DFT results

1. orthorhombic LaAlO₃ [Imma]: DFT (PBE) (remark: without LO-TO splitting) top optical phonon 727 cm⁻¹